PET-MAD-S 1.6 (machine-learned potential) predicts that GaAl4P5 (I-4) has a softest optical mode frequency at q = 0 (negative if unstable) of 138.4 cm^-1, a directionally averaged lattice thermal conductivity κL at 300 K of 39.81 W m⁻¹ K⁻¹, a lattice thermal conductivity perpendicular to the c axis at 300 K of 40.28 W m⁻¹ K⁻¹, a κL along the c axis at 300 K of 38.87 W m⁻¹ K⁻¹ and an isotopically pure lattice thermal conductivity κ_pure at 300 K, averaged over x, y and z of 40.68 W m⁻¹ K⁻¹.
PET-MAD-S 1.6 (machine-learned potential) gives Ti3Ru (Immm, no. 71) (under biaxial strain of -2% in the (001) plane) a softest optical mode frequency at q = 0 (negative if unstable) of 172.3 cm^-1.
PET-OMat-S (machine-learned potential) gives Eu2Rh4AsP3 (Amm2, no. 38) a softest optical mode frequency at q = 0 (negative if unstable) of 80.03 cm^-1.
PET-OMat-S (machine-learned potential) gives La3CuN3 (P4/mmm) a softest optical mode frequency at q = 0 (negative if unstable) of 85.12 cm^-1.
DFT (r2SCAN) predicts that Ag3VTe4 (P-43m, no. 215) (+2% biaxial strain in (110), no Poisson relaxation) has a softest optical mode frequency at q = 0 (negative if unstable) of 35.42 cm^-1.
DFT (PBEsol) gives In4BAs5 (R3m, no. 160) a softest optical mode frequency at q = 0 (negative if unstable) of 30.83 cm^-1.
DFT (PBEsol) predicts that Sr6Ca2N4Se (R3m, no. 160) (under biaxial strain of +0.8% in the (0001) plane) has a softest optical mode frequency at q = 0 (negative if unstable) of 58.48 cm^-1.
PET-OMat-S (machine-learned potential) gives TiAuZnAl (Pmmm, no. 47) a softest optical mode frequency at q = 0 (negative if unstable) of 84.49 cm^-1.